## Mo3WS3Se5 (space group P3m1), +3% isotropic strain within the (0001) plane
DFT-LDA results
calculated direct band gap: 0.951 eV

## Pb2SnSe3 (space group Cmcm)
PET-OMAD-S (machine-learned potential) results
atomic volume: 27.8 Å³ per atom

## SnPbSSe (space group Amm2), under uniaxial strain of -3% in the [100] direction
rev-vdW-DF2 results
calculated direct band gap: 0.609 eV

## hafnium titanate (space group Cmmm)
HSEsol results
calculated direct band gap: 3.847 eV

## VNa2O3F (space group Pnma)
PBE+U results
a: 7.221 angstrom
b-axis lattice constant: 6.030 angstrom
length of lattice vector c: 9.543 angstrom

## NbMoS2Se2 (space group P3m1)
GFN1-xTB (tight binding) results
atomic volume: 17.9 Å³ per atom

## Ge3Si3P8 (space group Pm)
GGA-PBEsol results
mean P-site bond distance (CN = 3): 2.300 angstrom

## ZrSi3O8 (space group Immm)
r²SCAN results
average electron effective mass: 0.96 m0

## Li6AsO5Cl (space group F-43m), +0.75% isotropic strain within the (001) plane
rSCAN results
atomic volume: 11.6 Å³ per atom

## SnRu2Sr3O9 (space group P4/mmm), -2% isotropic strain within the (110) plane
GGA-PBE results
net magnetic moment μ: 0.27 Bohr magnetons per atom

## TaNbRu6 (space group P4/mmm), -1.6% biaxial strain in the (001) plane
DFT-LDA results
a: 3.761 angstrom
length of lattice vector c: 7.781 angstrom
volumetric mass density: 13.28 g cm⁻³
⟨d_NN⟩: 2.659 angstrom
shortest Nb–neighbor distance in the first coordination shell: 2.659 angstrom
d_max from Nb to its first coordination shell: 2.705 angstrom

## SnSi7C8 (space group R3m), under uniaxial strain of +2% in the [11-20] direction
HSEsol results
calculated direct band gap: 2.957 eV